DFT results

Q: What does r2SCAN+rVV10 give for a HfIr$_{3}$(100)/orthorhombic perovskite BaTiO$_{3}$(100) stack?
A: The shortest film–substrate distance is 2.06 angstrom and the interfacial dipole is 0.394 eV.

Task: estimate the r2SCAN+rVV10 result for a Hf(10-10)/Rb$_{2}$ZnCl$_{4}$(011) stack.
Answer: shortest film–substrate distance 2.58 angstrom and interfacial dipole -0.256 eV

Q: What does r2SCAN+rVV10 give for Pm-3m FeNi3(110) on Fm-3m MgO(100)?
A: The shortest film–substrate distance is 2.15 angstrom and the interfacial dipole is 1.54 eV.

Q: What does r2SCAN+rVV10 give for a ZrSi$_{2}$(001)/Ca$_{2}$Ge(001) stack?
A: The shortest film–substrate distance is 2.60 angstrom and the interfacial dipole is 1.82 eV.

Q: What does r2SCAN+rVV10 give for a PdCu$_{3}$(111)/CaMg$_{2}$N$_{2}$(0001) stack?
A: The shortest film–substrate distance is 2.10 angstrom and the interfacial dipole is 1.87 eV.

Task: estimate the r2SCAN+rVV10 result for a rock-salt NbN(100)/Ca$_{2}$V$_{2}$O$_{7}$(100) stack.
Answer: shortest film–substrate distance 2.02 angstrom and interfacial dipole -1.05 eV

Task: estimate the r2SCAN+rVV10 result for a TaN(10-11) [P-62m]/Bi$_{4}$Si$_{3}$O$_{12}$(100) stack.
Answer: shortest film–substrate distance 1.94 angstrom and interfacial dipole -0.752 eV

Task: estimate the r2SCAN+rVV10 result for a Ni$_{3}$B(010)/BeO(10-10) stack.
Answer: shortest film–substrate distance 1.93 angstrom and interfacial dipole 0.600 eV